Zn2WO4 in C2/c, No. 15, point defect P(O) by r²SCAN, against HSE06's band edges → donor ionisation energy (E_C − E_D) 1.10 eV, defect acceptor level above the valence band edge 0.77 eV, distance of the deepest charge transition level from the closer band edge 0.77 eV, defect emission peak energy 0.17 eV, classical energy barrier to non-radiative capture at the defect 0.01 eV